Simulation summary

an 8-layer stack of BN in Ab Bc Ca Ab Bc Ca Ab Bc stacking, sites lettered from the bottom, anions in capitals
functional: r2SCAN+rVV10
remark: not checked against measurements
layer 3 character of the conduction-band minimum (bottom layer = 1): 0.00 %
layer 4 character of the conduction-band minimum (bottom layer = 1): 2 %
layer 5 character of the conduction-band minimum (bottom layer = 1): 10 %
layer 6 character of the conduction-band minimum (bottom layer = 1): 24 %
layer 7 character of the conduction-band minimum (bottom layer = 1): 37 %
layer 8 character of the conduction-band minimum (bottom layer = 1): 26 %